Compound & Space group & Functional & Bulk modulus B0 [GPa] \\
\hline
GaRh2Mg & Fm-3m, No. 225 & r2SCAN & 175 \\
La7SiBi2N2 & I4/mmm, No. 139 & r²SCAN+rVV10 & 65 \\
Ag3La4 & I4/mmm, No. 139 & r2SCAN & 37 \\
CuPdSrSb2 & P4/nmm, No. 129 & r2SCAN & 74 \\
MgHfZnSn & Pmmm & r2SCAN & 88 \\
PdS2O8 & C2/m, No. 12 & r²SCAN+rVV10 & 22 \\
Ag5S & Cmmm & r2SCAN & 95 \\
Ga3Ag4Mg & C2/m, No. 12 & r2SCAN & 81 \\
Al2Ti4ON & P-3m1, No. 164 & r2SCAN & 167 \\
PtAgBa2O6 & I4/m, No. 87 & r2SCAN & 101 \\
C16H8Cl2N6NiO4 & P-1, No. 2 & r²SCAN+rVV10 & 32 \\
Ca3Ni & Cmcm & r²SCAN+rVV10 & 26 \\